When F atom transfer from adsorbed TaF₃ to the Al-terminated Al₃Ta(110) surface, leaving TaF₂* is calculated with rev-vdW-DF2 (remark: this method puts whole depositions too far uphill), the reaction energy for separately adsorbed reactants and products is 0.27 eV.
We ran optB88-vdW//r2SCAN+rVV10 on the reaction Cl* + SiH3Cl → H* + SiH2Cl2 on Cl/Si(100)-(2×1) at one Cl per dimer atom (1.18 nm² supercell) (remark: not checked against measurements) and found that its final-state energy with products adsorbed, relative to reactants at infinite separation is -0.40 eV, its reaction energy including product desorption, relative to the separated reactants is -0.03 eV and its energy of desorption of the volatile product is 0.37 eV.
When oxygen vacancy (V_O) in amorphous indium gallium zinc oxide with In:Ga:Zn = 3:2:1 (sample #2 (174 atoms), Fermi level at the CBM, relative to ½O₂) is calculated with HSE06 (relaxed in HSE06) (remark: a learned potential made the glass; not checked against measurements), the formation energy at the most stable site in charge state 0 is 1.52 eV.
We ran r2SCAN on a free-standing (100) slab, 1.71 nm thick, of AlPt [No. 198] (14 atomic layers thick, both Al/Pt surface layers 0.92 Å above the subsurface Al/Pt layer as cut) and found that its Fermi-level DOS per atom is 0.155 states/(eV atom).
We ran PBE0-D3(BJ)//ωB97X-D3(BJ) on gaseous Y(vinyl)Cl2 (name: dichloro(vinyl)yttrium) (remark: not checked against measurements) and found that its vertical ionization energy is 9.73 eV, its IE_ad (rearranged cation structure) is 8.57 eV, its vertical first electron affinity is 0.88 eV, its adiabatic electron affinity (AEA) is 1.12 eV and its vertical detachment energy of the anion is 1.34 eV.
We ran B2GP-PLYP-D3(BJ)//ωB97X-D3(BJ) on dissociative electron attachment to gas-phase RuO₂(OH) forming OH⁻ and RuO₂ (remark: not checked against measurements) and found that its 0 K thermochemical threshold energy is 1.60 eV.
When SiI₂N(CH₃)₂(ads) → SiIN(CH₃)₂(ads) + I(ads) on Si-terminated tetragonal WSi₂(112) is calculated with rev-vdW-DF2 (remark: this method missed its lab check), the forward activation barrier from the adsorbed reactant is 0.04 eV.
When V_O defect in the interface region of Al₂O₃ on Ge(001) (0.4 Å into the amorphous Al2O3 from interface 1, the upper (001) face of Ge against Al2O3, total charge 0, reaction: among the atoms of the O vacancy + H2, a step that breaks Ge-H, Ge-H and Al-O and forms Ge-H, Ge-H, Ge-O, O-Al, Al-O and Al-H) is calculated with r2SCAN+rVV10 + transition-state theory with a kT/h prefactor (remark: one path at one site in one model; a more direct path may be much lower; not checked against measurements), the log10 of the ZPE-corrected forward rate constant in s⁻¹ at 125 °C is -0.5, the log10 of the ZPE-corrected forward rate constant in s⁻¹ at 400 °C is 5.2, the zero-point-corrected log10 of the reverse reaction rate in s⁻¹ at 125 °C is 4.6 and the zero-point-corrected log10 of the reverse reaction rate in s⁻¹ at 400 °C is 8.2.
We ran transition-state theory with Eckart tunneling on CCSD(T)//ωB97X-D3(BJ) on TaF₅ + SiH₂Cl₂ → Ta(SiHCl₂)F₄ + HF (silylation, gas phase) (remark: not checked against measurements; its basis overbinds saddles with such heavy atoms, so the barrier is probably too low) and found that its log10(k∞/cm³ molecule⁻¹ s⁻¹) at 100 °C is -40.0, its log10(k∞/cm³ molecule⁻¹ s⁻¹) at 200 °C is -34.6, its log10(k∞/cm³ molecule⁻¹ s⁻¹) at 300 °C is -31.1 and its log10(k∞/cm³ molecule⁻¹ s⁻¹) at 400 °C is -28.5.
When the reaction OH* + AcOH → OAc* + H2O (AcOH = acetic acid) on model SiOCH: methylated a-SiO₂, 2.8 Si-CH₃ nm⁻², 1.4 OH nm⁻² (1.45 nm² surface unit cell, gas-phase pressure of 10 Pa) is calculated with transition-state theory on optB88-vdW//r2SCAN+rVV10 (remark: r2SCAN+rVV10 missed its lab check on sticking probabilities; a lower, reacted state exists; one patch of a glass that a learned potential made; the slab may have a lower form), the kB T² d ln k/dT for the reaction from the adsorbed state at 250 °C is 0.83 eV, the log k (base 10, k in s⁻¹) for the surface reaction from the adsorbed state at 250 °C is 3.7, the lg(k_rev/s⁻¹), T = 250 °C is 8.2 and the decadic logarithm of the reaction probability per incident molecule at 250 °C is -5.3.
When an O atom (bonded to 1 Ga and 2 Zn; 3.77 Å from the defect) at interstitial H (charge +1; as a hydroxyl; nearest metals Ga at 2.4 Å, Ga at 2.5 Å, Zn at 2.8 Å, Zn at 2.9 Å and Zn at 3.3 Å) in amorphous Ga-Zn-O with Ga:Zn = 2:1 is calculated with HSE06 on r2SCAN geometries (remark: such values missed their lab check; a learned potential made the glass; includes a lasting rearrangement of the glass), the ¹⁷O NMR quadrupolar coupling parameter C_Q is 4.13 MHz.
We ran RPBE on Rh self-diffusion in bulk fcc Rh (remark: the same calculation in r2SCAN missed its lab check) and found that its migration barrier of the Rh vacancy is 1.74 eV and its migration barrier of the Rh self-interstitial is 0.20 eV.
When an O atom (bonded to H and C, and to Ga of the surface; donating an H bond to O) of intact adsorbed iPrOH on non-crystalline InGaZnO₄ carrying 6.9 OH per nm² of surface (surface coverage 0.86 nm⁻²) is calculated with r2SCAN on r2SCAN+rVV10 geometries (remark: one small patch, and a learned potential made the glass; the surface is metastable, as it has a lower form), the Bader charge on O in the ground state is -1.24 e, the q_Bader(O) with the core hole (hole charge included) is -0.96 e and the increase in the adsorbate's Bader electron population with the core hole (an overestimate of the charge transfer) is 0.18.
When thermal atomic layer deposition of TiSi₂ on the Si-terminated (021) surface of C49-phase TiSi₂ (lattice parameters a < c < b) using TiCl₄ followed by Si₂H₆ (doses: 10 Pa for 2 s then 100 Pa for 10 s, with 5 s purges) is calculated with a mean-field microkinetic model on r2SCAN+rVV10//rev-vdW-DF2 (worse than guessing on published processes) (remark: this model missed its lab check; some by-products' volatility is assumed; no growth of TiSi2; that may be false, as this functional puts deposition too far uphill), the net GPC (Si, 100 °C) is 0.00 atoms/nm², the net GPC (Ti, 100 °C) is 0.00 atoms/nm², the net GPC (Si, 200 °C) is 0.00 atoms/nm², the net GPC (Ti, 200 °C) is 0.00 atoms/nm², the net GPC (Si, 300 °C) is 0.064 atoms/nm² and the net GPC (Ti, 300 °C) is 0.032 atoms/nm².
When the gas-phase reaction SnCl2(OH2) → SnCl2 + H2O is calculated with PBE0-D3(BJ) (remark: not checked against measurements), the DH_298 (bond dissociation enthalpy) is 63.6 kJ mol⁻¹ and the ΔS_rxn at 298 K and 1 bar is 133 J/(mol K).
We ran TASK on r2SCAN geometries on Ga-substituted 4H-SiC (P63mc, dopant concentration 7.6×10²⁰ cm⁻³, 1.56% of Si positions) (neutral dopant in a periodic supercell, hexagonal site with 4 C neighbors, undoped r2SCAN lattice parameters, 3m site symmetry, without SOC) (remark: the same calculation in HSE06 missed its lab check; another form is close in energy, and other methods may prefer it) and found that its calculated doping-induced band gap change between the host-like band edges is -0.042 eV.
When wurtzite GaN with 16.7% Ca and 16.7% Hf on the cation sublattice ((0001) film, εxx = εyy = 0%, single SQS cell (Ga₃₂Ca₈Hf₈N₄₈)) is calculated with r2SCAN+rVV10, the density is 6.274 g/cm3, the effective polar phonon frequency for E ⊥ c is 494 cm^-1 and the effective polar phonon frequency parallel to c is 429 cm^-1.
We ran r2SCAN on an O atom (bonded to 3 In and 1 Ga; 2.71 Å from the defect) at an O vacancy holding two H (charge +2; as one H on metal and a hydroxyl; the missing O was bonded to 2 In, 1 Ga and 1 Zn; nearest metals In at 1.6 Å, Ga at 2.4 Å, In at 2.5 Å, Zn at 2.8 Å and In at 3.7 Å) in amorphous phase of In-Ga-Zn-O with 4:1:1 cation stoichiometry (remark: not checked against measurements; a learned potential made the glass; without the cell's charged background, about 0.2 eV higher per unit of positive charge; with the core hole its sign may differ) and found that its initial-state chemical shift of the O 1s binding energy from its mean in the defect-free film is 0.25 eV and its initial-state contribution to the O 1s binding energy shift, referenced to the same atom with no defect present is 0.34 eV.
We ran transition-state theory on rev-vdW-DF2//r2SCAN+rVV10 on butyltrihydroxysilane adsorbed on clean (100)-oriented TiN surface (1.16 nm² surface unit cell, gas-phase pressure of 10 Pa) (remark: not checked against measurements) and found that its log10 of the equilibrium fractional coverage of the molecular (non-dissociated) precursor state at 250 °C, ignoring its reactions is -1.3.
We ran r2SCAN+rVV10//rev-vdW-DF2 on the elementary step cyclo[CH(SiCl)CHCHCHCH]* → cyclo[CH(Si)CHCHCHCH]* + Cl* over Si-terminated RhSi(011) (MnP structure, lattice parameters b < a < c) (remark: not checked against measurements) and found that its reaction energy for separately adsorbed reactants and products is 0.26 eV.
When the second intermediate in the aqueous cleavage of the Si-Si bond of SiH(OSiH3)(SiH3)-SiH3 (a cluster model of silicon's native oxide) by F⁻ (3 further explicit waters, etchant at 1 mol/L, associative path; at this point: with the bond broken and a new group on the center) is calculated with B3LYP-D4/C-PCM, the interatomic distance r(Si-Si) for the bond to the departing group is 5.479 angstrom, the d(Si–F) of the new bond is 1.650 angstrom and the entering group–reaction centre–leaving group bond angle is 157 degrees.
When the gas-phase WCl₅ + SiH₃ abstraction product complex before separation into WCl₄ and SiH₃Cl (triplet electronic state) is calculated with ωB97X-D3(BJ), the W–Cl distance (bond broken in the reaction) is 2.65 angstrom, the bond order (Mayer) of the W–Cl bond broken on going from reactants to products is 0.32, the r(Si–Cl) for the bond made in the reaction is 2.10 angstrom and the Si–Cl Mayer BO (bond made in the reaction) is 0.95.
When CoAl atomic layer deposition (thermal, dose order Co(acac)2, Al(CH₃)₃, starting surface Al/Co-terminated CoAl(110)) (doses: 10 Pa for 2 s then 100 Pa for 10 s, with 5 s purges, acac: acetylacetonate) is calculated with a mean-field microkinetic model on RPBE//rev-vdW-DF2 (worse than guessing on published processes) (remark: this model missed its lab check; the model has no sink for the precursor's carbon, so any that stays limits growth; no growth of CoAl, with solid C favoured; that may be false, as this functional puts deposition too far uphill), the net GPC (Al, 400 °C) is 0.00 atoms/nm² and the net GPC (Co, 400 °C) is 0.00 atoms/nm².
We ran B3LYP-D4/C-PCM on the second transition state in the aqueous cleavage of the Si-O bond of Si(OSiH3)F2-OSiH3 (a cluster model of SiO2) by two HF (3 further explicit waters, etchant at 1 mol/L, its parts already together, associative path; at this point: 2 H transfers) and found that its distance between the central Si and the leaving O is 1.840 angstrom and its magnitude of the imaginary frequency ν‡ is 400 cm^-1.